Calculations on the (100) surface plane of Sr3V2O8 (strontium orthovanadate) (C2) (4.4 Å thick) with DFT-PBEsol yield a surface energy of 0.81 J/m².
Calculations on Sn6Ir4Zr (001) (I-42m) (4.8 Å thick) with PET-OMAD-S (machine-learned potential) yield a surface energy of 1.28 J/m².
Calculations on Ni3Pt3Co (010) (Imm2) (5.4 Å thick) with DFT-r2SCAN yield a surface energy of 2.23 J/m².
With DFT-r2SCAN, we obtain for CuNi (10-10) (P63/mmc) (4.3 Å thick) a surface energy of 1.90 J/m².
With Stillinger-Weber (force field), we obtain for HgCdTe2 (110) (I-42d) (9.2 Å thick) a surface energy of 0.51 J/m².
With MEAM (force field), we obtain for the (100) surface of Ag7Cu2 (P-1) (19.2 Å film) (remark: doubtful: a label or description may not fit the structure that was computed) a surface energy of 0.96 J/m².
With DFT-PBEsol, we obtain for RuK2Cl4Br2 (100) (I4/mmm) (10.4 Å thick) a surface energy of 0.10 J/m².
With PET-MAD-S 1.6 (machine-learned potential), we obtain for Al5P3As2 (100) (C2) (8.8 Å thick) a surface energy of 1.56 J/m².
Calculations on Ba2Ca2SbBiS (100) (I4mm) (5.2 Å thick) with DFT-PBEsol yield a surface energy of 0.48 J/m².
With mBEEF, we obtain for the (11-20) surface plane of ScSb (scandium monoantimonide) (P63/mmc) (8.2 Å thick) (remark: doubtful: it includes the strain energy of another functional's geometry) a surface energy of 0.97 J/m².
Calculations on Ni2PtFe3 (100) (Pmma) (5.5 Å thick) with DFT-r2SCAN (remark: doubtful: it includes the strain energy of another functional's geometry) yield a surface energy of 2.39 J/m².
With WC, we obtain for Ni2Fe (110) (I4/mmm) (8.7 Å thick) (remark: doubtful: it includes the strain energy of another functional's geometry) a surface energy of 2.66 J/m².
Calculations on Ca2SrO3 (10-10) (P-3m1) (9.0 Å thick) with TPSS (remark: doubtful: it includes the strain energy of another functional's geometry) yield a surface energy of 1.88 J/m².
Calculations on Zn2CdO3 (010) (Cc) (10.1 Å thick) with r2SCAN+D4 yield a surface energy of 1.20 J/m².
Calculations on GaSiO3 (10-10) (P-31m) (8.1 Å thick) with DFT-PBEsol yield a surface energy of 1.34 J/m².
With PET-MAD-S 1.6 (machine-learned potential), we obtain for BiIrSe (100) (P21/c) (12.7 Å thick) a surface energy of 0.98 J/m².
With DFT-r2SCAN, we obtain for Cu3Co2Ti3 (10-10) (P-62m) (5.6 Å thick) a surface energy of 2.70 J/m².
Calculations on ZrCuP2 (100) (P4/nmm) (5.3 Å thick) with DFT-HSE06 (remark: doubtful: it includes the strain energy of another functional's geometry) yield a surface energy of 1.57 J/m².
Calculations on the (001) surface of RuAsSe (P21/c) (8.5 Å film) with DFT-HSE06 (remark: doubtful: it includes the strain energy of another functional's geometry) yield a surface energy of 0.98 J/m².
Calculations on ScGe3 (001) (Cmcm) (7.6 Å thick) with DFT-PBEsol yield a surface energy of 1.15 J/m².
Calculations on the (100) surface of Rh2In2Sn (P4/mbm) (7.1 Å film) with rev-vdW-DF2 (remark: doubtful: it includes the strain energy of another functional's geometry) yield a surface energy of 1.16 J/m².
Calculations on Pd7Pt2 (11-20) (P-31m) (7.1 Å thick) with HISS (remark: doubtful: it includes the strain energy of another functional's geometry) yield a surface energy of 1.61 J/m².
Calculations on Al6RhIr5 (010) (Cmmm) (6.3 Å thick) with DFT-HSE06 (remark: doubtful: it includes the strain energy of another functional's geometry) yield a surface energy of 2.26 J/m².
Calculations on the (100) surface of Y3Pd2 (P4/mbm) (7.7 Å film) with DFT-PBEsol yield a surface energy of 1.31 J/m².
Calculations on PdIrGe (100) (P4/nmm) (3.8 Å thick) with WC (remark: doubtful: it includes the strain energy of another functional's geometry) yield a surface energy of 1.68 J/m².
With EAM (force field), we obtain for Ag8AuPt2 (100) (C2/m) (7.0 Å thick) a surface energy of 1.98 J/m².
With DFT-HSE06, we obtain for Ni3PdPtFe5 (010) (Amm2) (5.4 Å thick) (remark: doubtful: it includes the strain energy of another functional's geometry) a surface energy of 1.97 J/m².
Calculations on Zn5Co6Hf (010) (Cmmm) (18.2 Å thick) with DFT-HSE06 (remark: doubtful: it includes the strain energy of another functional's geometry) yield a surface energy of 1.93 J/m².
With DFT-HSE06, we obtain for BiGa4In (11-20) (P6/mmm) (4.7 Å thick) (remark: doubtful: it includes the strain energy of another functional's geometry) a surface energy of 0.39 J/m².
Calculations on the (100) surface of CaLa2Pt2 (P4/mbm) (7.9 Å film) with MS-B86bl (remark: doubtful: it includes the strain energy of another functional's geometry) yield a surface energy of 0.70 J/m².
Calculations on the (010) surface of VPd6Cu5 (Cmmm) (5.8 Å film) with optPBE-vdW (remark: doubtful: it includes the strain energy of another functional's geometry) yield a surface energy of 1.53 J/m².
Calculations on the (0001) surface of TaCo3 (P63/mmc) (6.2 Å film) with EAM (force field) yield a surface energy of 2.01 J/m².